DFT results

CeNdAl₂O₆ in R32, rhombohedral
functional: r²SCAN+U
E_f: -3.68 eV per atom

ordered Hg₀.₅Zn₀.₅Se in I4̄2d, tetragonal
functional: r²SCAN+rVV10
mass per unit volume: 6.92 g/cm^3
E_compound − E_competing phases: 17 meV per atom
energy of cohesion: 2.48 eV per atom

Cu6HfWTe4Se4 in F-43m, (111) surface
functional: r2SCAN
γ_surf: 0.47 J/m^2

SrAlBO₄ in I4̄, tetragonal
functional: HSEsol
magnetic moment per atom: 0.00 Bohr magnetons per atom

Sr₇MnTaW₇O₃₂ in P1, triclinic
functional: r²SCAN+U+rVV10
remark: the magnetic order is undecided
magnetic moment per atom: 0.08 Bohr magnetons per atom

(100)-oriented ordered Sn₀.₂₅Ge₀.₇₅Se surface in Pm, monoclinic, against: TiO2
functional: band alignment (HSE06, as a correction to r²SCAN+rVV10)
remark: from the mean of two unlike faces
E_CBM − E_CBM(rutile TiO₂) at the HSE06 level: 1.16 eV
VBO relative to rutile TiO₂ (HSE06, positive for a VBM below that of the rutile): -3.37 eV
limiting carrier injection barrier from rutile TiO₂ (HSE06): -3.37 eV

NaPtAsSeS in P2₁, monoclinic
functional: HSE06
theoretical band gap: 2.25 eV

Cs₂CaH₄ in I4/mmm, tetragonal
functional: r²SCAN+rVV10
mass per unit volume: 3.23 g/cm^3
E_compound − E_competing phases: -3 meV per atom
energy of cohesion: 2.35 eV per atom

Cu₂₄As₇S₃₂At in Cm, monoclinic
functional: r²SCANh
E_f: -0.26 eV per atom

Ag₅CrF₈ in P2₁/c, monoclinic
functional: r2SCAN
E_f: -1.72 eV per atom

CeSc₂In₉(BO₃)₁₂ in P312, trigonal
functional: HSE06
theoretical direct gap Eg^dir: 2.78 eV
theoretical SOC-corrected band gap: 2.74 eV

Tl(OH)F2·H2O in Cm, (20-1) surface
functional: r²SCAN+rVV10
remark: may be polar
γ_surf: 0.59 J/m^2

Zn₂Ta₂NF₁₁ in Cmmm, orthorhombic
functional: G0W0 with the Bethe-Salpeter equation (from r²SCAN)
theoretical optical energy gap from BSE on top of G0W0: 3.91 eV
lowest G₀W₀-BSE excitation energy at Q = 0: 3.91 eV
theoretical excitonic binding energy entering the optical bandgap: 2.82 eV

behierite (TaBO₄)
functional: r2SCAN
modulus of elasticity in shear: 172 GPa
elastic modulus (E): 433 GPa

Y₂ScO₄ in Cmc2₁, orthorhombic
functional: r2SCAN
magnetic moment per atom: 0.00 Bohr magnetons per atom

KPd₂As₂ in Pnma, orthorhombic
functional: r2SCAN
magnetic moment per atom: 0.00 Bohr magnetons per atom